First-principles data

According to DFT (r2SCAN), Ba2Pt4CuZn3 [P-4m2] has a wavelength of the dip in reflectivity of 500 nm and a dip reflectance of 44 %.